Relaxed structures from a DFT study of these cases:
- an O vacancy with added S near the interface of monoclinic HfO2(001) on amorphous SiO2
- an O vacancy near the interface of monoclinic HfO2(001) on amorphous SiO2

They can include metastable forms and reference structures, such as a clean host or a free molecule. Learned potentials proposed many of the starting structures, and made any amorphous part.

A periodic cell (Hf50O177SSi39, charge +2), relaxed in HSE06:
267
Lattice="11.4649 0 0 0.1224 11.5557 0 0 0 26.6217" pbc="T T T"
O 10.532 1.826 0.121
O 0.542 4.071 0.067
O 2.937 8.626 0.11
O 7.99 8.816 0.081
O 3.493 11.326 0.085
O 1.221 6.733 0.245
O 6.247 4.128 0.308
O 2.849 2.303 0.506
O 9.675 5.323 0.489
O 0.651 9.316 0.524
O 7.513 0.279 0.598
Hf 5.757 11.404 0.617
O 5.507 7.017 0.775
Hf 3.598 6.779 0.99
Hf 10.058 9.015 0.964
Hf 0.839 2.241 1.21
Hf 4.792 3.182 1.34
Hf 7.836 4.496 1.252
Hf 9.18 0.786 1.397
Hf 2.474 10.11 1.543
Hf 0.176 5.586 1.573
Hf 6.883 8.006 1.654
O 1.26 0.324 1.78
O 8.396 2.701 1.843
O 3.712 4.894 1.786
O 5.924 9.753 1.884
O 10.697 7.362 2.018
O 5.542 1.474 2.343
O 10.199 10.707 2.417
O 0.979 3.793 2.542
O 7.814 6.191 2.461
O 3.358 8.384 2.586
O 10.896 1.761 2.745
O 8.683 8.688 2.722
O 6.391 4.042 2.836
O 1.762 6.285 2.808
O 3.92 10.982 2.787
O 3.613 2.858 3.215
O 10.364 5.116 3.211
O 8.193 0.561 3.269
O 1.315 9.754 3.273
O 5.962 7.609 3.488
Hf 0.296 0.017 3.64
Hf 7.234 2.312 3.669
Hf 2.716 4.63 3.665
Hf 9.571 6.989 3.701
Hf 4.923 9.377 3.727
Hf 4.058 1.075 4.003
Hf 10.94 3.371 4.136
Hf 1.847 7.951 4.111
Hf 8.759 10.325 4.085
Hf 6.401 5.72 4.151
O 2.022 0.821 4.407
O 4.405 5.424 4.478
O 6.749 10.047 4.478
O 8.944 3.012 4.562
O 11.306 7.571 4.583
O 5.945 1.35 5.038
O 1.382 3.665 5.094
O 8.293 5.961 5.114
O 10.63 10.577 5.057
O 3.725 8.284 5.157
O 11.24 1.495 5.344
O 4.471 10.75 5.349
O 6.704 3.82 5.398
O 2.151 6.113 5.4
O 9.044 8.423 5.391
O 3.692 2.089 5.899
O 10.584 4.467 5.915
O 1.458 9.008 5.916
O 8.378 11.39 5.91
O 6.042 6.663 6.036
Hf 1.693 1.78 6.242
Hf 8.588 4.099 6.332
Hf 4.019 6.425 6.332
Hf 10.953 8.678 6.328
Hf 6.389 11.011 6.265
Hf 10.003 0.456 6.708
Hf 5.416 2.801 6.686
Hf 0.858 5.115 6.735
Hf 3.196 9.702 6.715
Hf 7.777 7.401 6.766
O 2.216 11.483 7.022
O 4.471 4.593 7.111
O 6.848 9.201 7.136
O 9.182 2.336 7.265
O 11.448 6.926 7.273
O 10.979 10.331 7.643
O 6.357 1.118 7.674
O 1.743 3.421 7.694
O 8.661 5.727 7.746
O 4.085 8.025 7.762
O 4.906 10.586 7.924
O 0.208 1.341 7.955
O 7.145 3.669 8
O 2.539 5.988 8.021
O 9.454 8.232 8.088
O 8.888 0.108 8.522
O 4.414 2.505 8.534
O 11.196 4.737 8.55
O 2.095 9.361 8.52
O 6.743 7.104 8.661
Hf 1.213 11.177 8.848
Hf 8.028 1.919 8.918
Hf 3.471 4.301 8.912
Hf 5.752 8.871 8.925
Hf 10.365 6.568 9.048
Hf 4.885 0.664 9.235
Hf 0.318 2.963 9.3
Hf 7.244 5.283 9.373
Hf 2.586 7.605 9.426
Hf 9.416 9.864 9.374
O 2.882 0.352 9.583
O 5.235 5 9.819
O 7.439 9.561 9.82
O 0.6 7.167 10.04
O 9.764 2.163 10.211
O 2.144 3.287 10.231
O 11.249 10.391 10.191
O 6.734 0.928 10.295
O 9.099 5.466 10.326
O 4.482 7.85 10.377
O 0.698 1.143 10.508
O 7.506 3.42 10.545
O 2.968 5.689 10.576
O 5.178 10.327 10.552
O 9.826 8.092 10.884
O 4.519 1.686 11.04
O 11.369 4.07 11.086
O 2.131 8.906 11.104
O 8.963 11.022 11.166
Hf 2.573 1.362 11.366
Hf 10.518 0.402 11.488
Hf 4.877 6.049 11.536
O 6.868 6.288 11.501
Hf 9.374 3.811 11.574
Hf 7.05 10.524 11.659
Hf 6.302 2.303 11.819
Hf 0.267 8.312 11.79
Hf 1.652 4.697 11.916
Hf 3.829 9.623 11.913
O 2.754 11.233 12.296
O 5.251 4.025 12.429
O 1.599 6.825 12.532
Hf 8.47 7.193 12.504
O 7.538 8.908 12.546
O 2.699 3.025 12.73
O 11.336 10.436 12.658
O 7.174 0.642 12.997
O 8.03 2.889 12.992
O 4.038 7.806 12.971
O 9.402 5.151 13.057
O 5.25 10.707 13.134
O 3.481 5.378 13.184
S 10.878 2.238 13.314
O 10.613 7.217 13.296
O 4.984 1.907 13.545
Si 4.109 3.435 13.484
O 0.513 4.805 13.539
O 9.72 0.95 13.558
Si 2.862 6.845 13.557
Si 8.201 1.547 13.886
Si 10.685 5.663 13.952
O 1.204 9.034 14.041
Si 4.89 0.359 14.201
Si 0.214 10.355 14.221
O 8.047 6.958 14.431
O 3.404 0.363 14.784
O 3.926 3.676 15.029
O 10.352 9.999 15.037
O 2.487 7.113 15.106
O 1.044 11.443 15.064
O 7.923 1.73 15.447
O 5.846 0.293 15.488
O 10.559 5.403 15.539
Si 1.763 8.497 15.511
Si 2.496 11.25 15.796
Si 8.066 7.152 16.022
O 2.782 9.653 15.965
Si 6.615 1.389 16.4
O 0.455 8.464 16.431
Si 10.441 9.193 16.45
O 6.624 7.63 16.521
O 9.181 8.241 16.47
O 5.743 2.727 16.648
Si 4.366 3.59 16.573
O 8.498 5.853 16.914
O 4.525 5.125 17.002
Si 10.049 5.424 17.097
O 2.481 0.35 17.228
O 3.164 2.896 17.384
O 4.318 7.731 17.597
O 10.412 10.227 17.656
O 7.005 0.72 17.796
O 11.04 6.479 17.837
Si 5.853 8.269 17.777
O 6.166 9.849 17.785
O 2.245 6.098 17.974
Si 3.851 6.215 17.993
O 10.119 4.133 18.102
Si 2.683 1.605 18.222
Si 6.902 10.95 18.728
Si 0.87 6.31 18.808
O 1.248 1.829 18.888
O 6.348 7.735 19.225
Si 9.982 10.517 19.188
O 3.84 1.282 19.273
O 8.366 10.534 19.279
O 4.489 5.874 19.434
O 10.553 0.353 19.583
Si 10.604 4.19 19.689
O 0.535 5.024 19.725
O 1.073 7.638 19.67
O 5.898 11.205 19.96
Si 0.2 1.419 20.052
Si 5.825 6.493 20.108
O 10.591 9.359 20.133
O 7.035 5.444 20.218
O 10.837 2.755 20.359
Si 4.668 0.681 20.52
O 1.704 10.029 20.492
O 9.52 4.915 20.633
Si 0.592 8.842 20.597
O 5.529 1.855 21.2
O 1.052 0.88 21.325
Si 8.096 4.998 21.357
O 3.694 11.529 21.495
O 5.357 6.908 21.599
Si 2.121 11.141 21.613
O 7.582 3.546 21.924
O 5.095 4.266 22.014
O 0.515 8.37 22.139
Si 6.074 2.991 22.193
O 8.163 6.137 22.532
Si 4.971 5.75 22.656
O 1.746 10.498 23.065
O 3.495 5.877 23.226
Si 0.766 9.246 23.467
O 5.971 2.336 23.685
O 5.99 5.846 23.906
Si 7.408 6.586 23.908
O 10.819 9.759 24.027
O 7.177 8.156 24.199
O 10.186 0.667 24.337
O 11.185 2.986 24.436
O 1.779 4.499 24.409
O 8.325 10.405 24.496
O 3.522 1.407 24.563
Si 3.244 5.1 24.624
O 1.386 8.329 24.632
Si 4.833 2.367 24.813
O 10.833 5.541 24.752
Si 9.847 10.747 24.819
O 4.244 3.854 24.923
Si 0.361 4.326 25.07
Si 11.112 1.606 25.215
O 8.252 6.02 25.172
Si 7.326 9.379 25.257
O 1.16 1.112 25.701
Si 9.75 6.226 25.728
O 5.997 10.163 25.698
O 3.452 6.1 25.815
Si 2.8 1.097 25.974
O 10.201 7.725 26.019
Si 1.435 8.201 26.224
O 5.277 1.797 26.29
O 10.005 10.764 26.442

A periodic cell (Hf50O177SSi39, charge +1, net moment 1 μB), relaxed in HSE06:
267
Lattice="11.4649 0 0 0.1224 11.5557 0 0 0 26.6217" pbc="T T T"
O 10.527 1.828 0.122
O 0.538 4.074 0.067
O 2.929 8.627 0.116
O 7.982 8.816 0.085
O 3.489 11.328 0.087
O 1.207 6.735 0.241
O 6.242 4.132 0.309
O 2.841 2.306 0.505
O 9.669 5.326 0.49
O 0.643 9.32 0.528
O 7.509 0.278 0.596
Hf 5.752 11.408 0.629
O 5.493 7.024 0.776
Hf 3.586 6.781 1.005
Hf 10.05 9.018 0.972
Hf 0.832 2.242 1.216
Hf 4.789 3.184 1.349
Hf 7.83 4.497 1.257
Hf 9.173 0.788 1.404
Hf 0.17 5.589 1.579
Hf 2.469 10.112 1.553
Hf 6.872 8.006 1.662
O 1.257 0.329 1.782
O 8.388 2.7 1.838
O 3.709 4.894 1.789
O 5.918 9.757 1.886
O 10.688 7.364 2.015
O 5.532 1.469 2.337
O 10.189 10.706 2.413
O 0.971 3.793 2.542
O 7.803 6.191 2.46
O 3.351 8.385 2.589
O 10.886 1.76 2.741
O 8.674 8.687 2.722
O 6.381 4.037 2.837
O 1.761 6.286 2.802
O 3.913 10.982 2.792
O 3.606 2.858 3.216
O 10.358 5.12 3.207
O 8.185 0.563 3.269
O 1.307 9.756 3.272
O 5.951 7.608 3.489
Hf 0.288 0.021 3.648
Hf 7.226 2.313 3.679
Hf 2.707 4.63 3.675
Hf 9.562 6.992 3.708
Hf 4.916 9.381 3.74
Hf 4.047 1.076 4.016
Hf 10.931 3.372 4.141
Hf 1.841 7.953 4.121
Hf 8.746 10.325 4.094
Hf 6.392 5.718 4.16
O 2.014 0.815 4.413
O 8.934 3.02 4.548
O 4.398 5.417 4.481
O 6.738 10.048 4.479
O 11.298 7.574 4.577
O 5.936 1.353 5.035
O 1.376 3.666 5.092
O 8.285 5.965 5.11
O 10.621 10.582 5.053
O 3.717 8.288 5.158
O 11.232 1.499 5.334
O 6.695 3.82 5.401
O 2.146 6.115 5.393
O 9.037 8.425 5.387
O 4.466 10.756 5.354
O 3.683 2.091 5.902
O 10.572 4.466 5.902
O 1.447 9.014 5.912
O 8.366 11.384 5.907
O 6.033 6.661 6.034
Hf 1.68 1.778 6.259
Hf 8.577 4.099 6.338
Hf 4.009 6.421 6.344
Hf 10.943 8.674 6.338
Hf 6.377 11.012 6.284
Hf 9.992 0.46 6.71
Hf 5.407 2.799 6.703
Hf 0.846 5.114 6.74
Hf 3.186 9.707 6.728
Hf 7.769 7.399 6.776
O 2.218 11.49 7.035
O 4.465 4.593 7.123
O 6.838 9.199 7.134
O 9.153 2.329 7.234
O 11.434 6.922 7.258
O 10.967 10.333 7.639
O 6.334 1.115 7.67
O 1.737 3.42 7.693
O 8.648 5.72 7.741
O 4.078 8.021 7.756
O 0.199 1.343 7.933
O 4.896 10.582 7.936
O 7.136 3.663 8.006
O 2.529 5.984 8.013
O 9.447 8.227 8.078
O 8.883 0.114 8.511
O 4.396 2.503 8.545
O 11.177 4.731 8.516
O 2.089 9.359 8.506
O 6.733 7.096 8.656
Hf 8.031 1.929 8.931
Hf 3.447 4.295 8.926
Hf 5.747 8.867 8.936
Hf 1.19 11.174 8.87
Hf 10.352 6.56 9.058
Hf 4.86 0.667 9.263
Hf 0.288 2.962 9.31
Hf 7.237 5.274 9.391
Hf 2.58 7.609 9.424
Hf 9.418 9.87 9.372
O 2.868 0.337 9.616
O 5.224 4.983 9.829
O 7.436 9.546 9.817
O 0.596 7.189 9.996
O 9.79 2.241 10.119
O 2.12 3.262 10.241
O 11.255 10.303 10.197
O 6.724 0.939 10.283
O 9.084 5.461 10.322
O 4.481 7.833 10.363
O 0.664 1.088 10.463
O 7.508 3.42 10.559
O 2.952 5.674 10.568
O 5.18 10.323 10.559
O 9.806 8.056 10.862
O 11.377 4.205 11.036
O 4.501 1.665 11.079
O 2.134 8.929 11.07
O 8.95 11.04 11.122
Hf 2.516 1.383 11.395
Hf 4.87 6.053 11.531
O 6.862 6.298 11.495
Hf 10.516 0.368 11.583
Hf 9.413 3.788 11.583
Hf 0.257 8.333 11.748
Hf 7.05 10.52 11.66
Hf 6.32 2.291 11.842
Hf 3.803 9.662 11.914
Hf 1.652 4.706 11.951
O 2.715 11.251 12.326
O 5.302 4.035 12.461
O 1.615 6.877 12.492
Hf 8.475 7.189 12.499
O 7.563 8.914 12.554
O 11.357 10.344 12.636
O 2.762 3.063 12.73
O 8.144 2.772 12.942
O 7.099 0.628 12.981
O 4.035 7.868 12.967
S 11.225 2.32 13.051
O 9.433 5.146 13.061
O 3.506 5.438 13.161
O 5.217 10.694 13.151
O 10.595 7.254 13.291
O 9.644 0.615 13.52
Si 4.16 3.43 13.497
Si 2.864 6.892 13.535
O 4.998 1.915 13.58
O 0.583 4.947 13.596
Si 8.296 1.402 13.837
Si 10.692 5.708 13.96
O 1.226 9.044 14.067
Si 4.891 0.357 14.21
Si 0.197 10.344 14.217
O 8.048 6.944 14.439
O 3.402 0.388 14.802
O 3.97 3.742 15.03
O 10.366 9.93 15.048
O 2.518 7.13 15.099
O 1.026 11.443 15.051
O 7.942 1.678 15.39
O 5.837 0.271 15.503
O 10.54 5.43 15.547
Si 1.784 8.504 15.522
Si 2.475 11.264 15.787
Si 8.07 7.133 16.028
O 2.783 9.674 15.995
Si 6.653 1.378 16.357
O 6.634 7.63 16.533
O 9.199 8.201 16.501
O 0.485 8.422 16.456
Si 10.468 9.142 16.459
O 5.787 2.727 16.62
Si 4.414 3.596 16.566
O 8.481 5.831 16.932
O 4.565 5.118 17.049
Si 10.037 5.417 17.102
O 2.421 0.374 17.222
O 3.208 2.892 17.367
O 4.326 7.73 17.61
O 10.442 10.187 17.661
O 7.033 0.725 17.774
Si 5.862 8.272 17.783
O 6.18 9.851 17.796
O 11.03 6.465 17.858
O 2.251 6.09 17.985
Si 3.859 6.214 18.008
O 10.119 4.124 18.108
Si 2.693 1.618 18.204
Si 6.928 10.966 18.712
Si 0.87 6.301 18.811
O 1.281 1.89 18.907
O 3.85 1.255 19.246
O 6.35 7.742 19.237
Si 10.007 10.52 19.177
O 8.392 10.551 19.27
O 10.595 0.356 19.544
O 4.476 5.896 19.465
Si 10.603 4.185 19.692
O 0.535 5.018 19.737
O 1.068 7.63 19.676
Si 0.221 1.431 20.041
O 5.935 11.227 19.957
Si 5.823 6.505 20.122
O 7.029 5.449 20.227
O 10.603 9.378 20.155
O 10.834 2.749 20.367
Si 4.68 0.683 20.502
O 1.725 10.018 20.491
O 9.516 4.908 20.639
Si 0.601 8.841 20.601
O 5.513 1.875 21.188
O 1.067 0.875 21.312
Si 8.092 4.999 21.361
O 3.711 11.524 21.482
O 5.367 6.92 21.619
Si 2.137 11.138 21.604
O 7.572 3.549 21.929
O 5.087 4.277 22.02
O 0.528 8.371 22.144
Si 6.061 2.998 22.192
O 8.16 6.138 22.537
Si 4.97 5.758 22.667
O 1.759 10.501 23.059
O 3.494 5.892 23.236
Si 0.773 9.255 23.467
O 5.957 2.334 23.68
O 5.99 5.844 23.917
Si 7.405 6.589 23.914
O 10.824 9.774 24.017
O 7.169 8.158 24.203
O 10.175 0.673 24.339
O 11.184 2.988 24.438
O 1.772 4.507 24.406
O 8.325 10.399 24.494
O 3.513 1.408 24.566
Si 3.237 5.106 24.63
O 1.385 8.341 24.637
Si 4.824 2.368 24.814
O 10.827 5.542 24.752
Si 9.845 10.748 24.82
O 4.236 3.857 24.914
Si 0.356 4.329 25.074
Si 11.107 1.607 25.219
O 8.251 6.023 25.174
Si 7.32 9.382 25.263
O 1.153 1.107 25.699
Si 9.748 6.231 25.732
O 5.993 10.17 25.699
O 3.442 6.097 25.825
Si 2.793 1.096 25.979
O 10.195 7.732 26.014
Si 1.427 8.206 26.23
O 5.273 1.802 26.289
O 10.004 10.763 26.44

A periodic cell (Hf50O177SSi39), relaxed in HSE06:
267
Lattice="11.4649 0 0 0.1224 11.5557 0 0 0 26.6217" pbc="T T T"
O 10.504 1.837 0.106
O 0.531 4.086 0.052
O 2.884 8.651 0.093
O 7.948 8.842 0.099
O 3.462 11.332 0.092
O 1.19 6.74 0.217
O 6.173 4.157 0.308
O 2.792 2.307 0.515
O 9.641 5.303 0.515
O 0.596 9.316 0.514
O 7.462 0.27 0.619
Hf 5.697 11.413 0.68
O 5.462 7.029 0.756
Hf 3.554 6.791 0.954
Hf 10.008 9.022 0.973
Hf 0.793 2.24 1.219
Hf 7.772 4.494 1.249
Hf 9.133 0.794 1.406
Hf 4.741 3.201 1.39
Hf 0.139 5.592 1.582
Hf 2.42 10.108 1.553
Hf 6.833 7.999 1.671
O 1.208 0.323 1.777
O 8.326 2.693 1.817
O 3.635 4.911 1.762
O 5.872 9.741 1.889
O 10.641 7.359 2.001
O 5.486 1.459 2.363
O 10.142 10.698 2.401
O 0.924 3.784 2.54
O 7.758 6.177 2.457
O 3.302 8.367 2.569
O 10.836 1.753 2.735
O 8.63 8.677 2.715
O 6.32 4.027 2.826
O 1.694 6.279 2.817
O 3.875 10.972 2.78
O 3.563 2.863 3.226
O 10.336 5.123 3.219
O 8.156 0.565 3.282
O 1.267 9.748 3.27
O 5.904 7.591 3.487
Hf 0.234 0.011 3.651
Hf 7.165 2.301 3.687
Hf 2.642 4.628 3.692
Hf 9.512 6.979 3.705
Hf 4.858 9.36 3.745
Hf 3.991 1.064 4.029
Hf 1.792 7.94 4.129
Hf 8.687 10.31 4.097
Hf 10.877 3.362 4.15
Hf 6.335 5.699 4.171
O 1.957 0.803 4.405
O 8.876 3.043 4.507
O 4.342 5.397 4.481
O 6.677 10.037 4.461
O 11.247 7.572 4.557
O 5.884 1.327 5.037
O 10.567 10.566 5.044
O 1.327 3.649 5.096
O 8.235 5.944 5.105
O 3.669 8.261 5.159
O 11.176 1.48 5.33
O 4.403 10.733 5.346
O 6.629 3.79 5.384
O 2.092 6.09 5.408
O 8.977 8.398 5.364
O 3.62 2.059 5.898
O 10.519 4.404 5.937
O 1.391 8.982 5.915
O 8.306 11.315 5.922
O 5.98 6.608 6.045
Hf 1.618 1.754 6.277
Hf 8.507 4.069 6.34
Hf 10.88 8.637 6.331
Hf 6.308 10.976 6.293
Hf 3.954 6.367 6.375
Hf 9.929 0.435 6.708
Hf 5.343 2.762 6.718
Hf 3.138 9.662 6.743
Hf 0.795 5.076 6.776
Hf 7.723 7.364 6.778
O 2.164 11.455 7.027
O 9.003 2.254 7.137
O 4.399 4.545 7.143
O 6.752 9.144 7.106
O 11.346 6.874 7.222
O 10.907 10.293 7.637
O 6.241 1.061 7.665
O 1.677 3.37 7.705
O 8.59 5.675 7.746
O 4.037 7.968 7.769
O 0.133 1.306 7.935
O 4.818 10.53 7.929
O 7.051 3.636 7.988
O 2.48 5.924 8.034
O 9.385 8.209 8.023
O 8.864 0.097 8.522
O 4.308 2.439 8.532
O 2.045 9.311 8.506
O 11.161 4.713 8.576
O 6.695 7.057 8.671
Hf 7.948 1.889 8.908
Hf 5.71 8.829 8.944
Hf 1.128 11.131 8.851
Hf 3.347 4.212 8.971
Hf 10.264 6.527 9.048
Hf 4.746 0.606 9.287
Hf 9.412 9.839 9.349
Hf 0.18 2.917 9.368
Hf 7.112 5.227 9.414
Hf 2.536 7.561 9.448
O 2.75 0.26 9.642
O 7.439 9.564 9.735
O 9.66 2.465 9.883
O 5.119 4.898 9.862
O 0.571 7.092 9.908
O 11.31 10.115 10.179
O 6.633 0.857 10.271
O 2.035 3.188 10.296
O 8.966 5.431 10.354
O 4.471 7.748 10.394
O 0.509 0.992 10.527
O 7.356 3.317 10.527
O 5.195 10.238 10.515
O 2.867 5.608 10.638
O 9.739 7.921 10.721
O 4.352 1.642 11.052
O 2.164 8.807 11.118
O 9.031 10.993 11.147
O 11.261 3.993 11.179
Hf 2.37 1.181 11.51
O 6.737 6.135 11.522
Hf 9.217 3.714 11.558
Hf 4.738 5.905 11.642
Hf 7.115 10.508 11.614
Hf 0.168 8.195 11.707
Hf 6.153 2.225 11.8
Hf 10.855 11.432 11.793
Hf 3.925 9.423 11.898
Hf 1.565 4.595 12.018
O 3.154 11.121 12.296
Hf 8.433 7.061 12.386
O 7.568 8.8 12.364
O 4.995 3.855 12.498
O 1.501 6.843 12.592
O 11.069 9.768 12.71
O 2.531 2.869 12.82
O 7.263 0.759 12.928
O 4.043 7.661 13.016
O 0.858 0.476 13.083
O 7.544 3.168 13.057
O 9.324 5.026 13.061
O 5.54 10.522 13.092
O 10.518 7.087 13.19
S 10.114 1.944 13.285
O 3.3 5.348 13.289
Si 3.972 3.1 13.542
O 4.782 1.6 13.6
O 0.458 4.765 13.63
Si 2.751 6.842 13.616
Si 8.137 1.863 13.823
Si 10.59 5.588 13.929
Si 5.045 0.051 14.233
O 1.66 9.71 14.267
O 8.065 6.963 14.357
Si 0.889 11.17 14.437
O 10.851 10.937 15.047
O 3.934 10.995 15.034
O 3.792 3.45 15.065
O 2.342 7.334 15.104
O 6.094 0.258 15.434
O 7.975 1.887 15.433
O 10.408 5.377 15.527
Si 1.665 8.735 15.572
O 9.013 9.072 15.611
O 1.539 0.339 15.683
Si 8.219 7.653 15.784
O 0.125 8.616 16.022
Si 10.404 9.738 16.046
Si 2.934 11.088 16.28
Si 6.72 1.412 16.361
O 6.759 7.891 16.41
Si 4.404 3.567 16.537
O 5.762 2.692 16.616
O 2.513 9.563 16.688
O 4.627 5.142 16.766
O 8.97 6.82 16.983
Si 10.22 5.807 17.072
O 3.432 0.341 17.517
O 3.285 2.998 17.544
O 10.264 10.335 17.527
O 0.09 6.549 17.602
O 4.543 7.694 17.632
O 7.093 0.778 17.792
Si 6.043 8.311 17.775
Si 4.139 6.152 17.932
O 6.219 9.901 17.891
O 9.998 4.626 18.201
O 2.566 6.023 18.153
Si 2.993 1.65 18.372
O 1.433 1.53 18.725
Si 1.144 6.366 18.8
Si 6.953 11.047 18.761
Si 10.007 10.553 19.093
O 4.944 5.656 19.239
O 6.622 7.685 19.166
O 8.404 10.616 19.352
O 10.623 0.354 19.542
O 3.94 1.7 19.662
Si 10.683 4.35 19.676
O 0.616 5.165 19.737
O 1.279 7.714 19.656
Si 0.315 1.413 19.891
O 10.691 9.354 19.944
O 5.898 11.331 19.947
O 11.009 2.813 19.984
Si 6.109 6.428 20.037
O 7.346 5.446 20.306
Si 0.675 8.911 20.521
O 1.756 10.129 20.478
Si 4.765 0.781 20.695
O 9.757 4.837 20.908
O 1.109 0.988 21.258
O 5.775 1.736 21.499
Si 8.295 5.005 21.534
O 5.437 6.832 21.464
O 3.617 0.009 21.571
Si 2.144 11.234 21.613
O 5.202 4.214 21.994
O 7.718 3.589 22.129
O 0.515 8.466 22.073
Si 6.216 3.007 22.363
Si 5.019 5.721 22.564
O 8.279 6.189 22.664
O 1.693 10.59 23.049
O 3.532 5.848 23.115
Si 0.727 9.315 23.429
O 5.995 5.866 23.844
O 6.052 2.472 23.89
Si 7.397 6.619 23.971
O 10.76 9.794 23.974
O 7.134 8.184 24.238
O 10.149 0.694 24.333
O 11.237 2.983 24.418
O 1.715 4.666 24.365
O 8.276 10.433 24.501
O 3.532 1.439 24.59
Si 3.219 5.179 24.564
O 1.331 8.392 24.605
O 10.721 5.502 24.754
Si 9.805 10.77 24.81
Si 4.809 2.436 24.899
O 4.15 3.898 24.927
Si 0.335 4.356 25.064
Si 11.103 1.612 25.21
O 8.158 6.037 25.281
Si 7.279 9.42 25.291
O 1.139 1.085 25.682
O 3.447 6.216 25.719
O 5.948 10.198 25.719
Si 9.692 6.216 25.768
Si 2.775 1.103 25.985
O 10.153 7.719 26.013
Si 1.386 8.219 26.202
O 5.215 1.836 26.368
O 9.973 10.77 26.426
